Calculated properties

[r2SCAN] Li5NBr2 (space group Immm), -1.5% biaxial strain in the (001) plane: energy relative to the unstrained cell = 2.215 meV/atom, mean in-plane stress, positive in tension = -1.240 GPa
[LAK] VTl2SCl5 (space group I4mm, no. 107), (001) biaxial strain, ε = +3%: theoretical smallest direct gap = 1.071 eV
[r2SCANh] BiRb3As6Se12 (space group P-3, no. 147), constrained to the K3BiAs6Se12 lattice: theoretical band gap = 2.33 eV
[PBEsol] SiGe11 (space group C222): volume = 22.7 Å³/atom
[LDA] Sn2TaS3Se3 (space group P3m1, no. 156): theoretical band gap = 0.00 eV
[SevenNet-0 (machine-learned potential)] IrRu7 (space group P4/mmm, no. 123) (remark: doubtful: it relaxed to a cell whose proportions differ from the given one's by over 8%): energy of formation = 0.04 eV/atom
[r2SCAN] Nb2Na2Se3S (space group P3m1, no. 156): volume = 19.7 Å³/atom
[rev-vdW-DF2] HfSSe (space group C2/m, no. 12), at 6 GPa: volume = 20.8 Å³/atom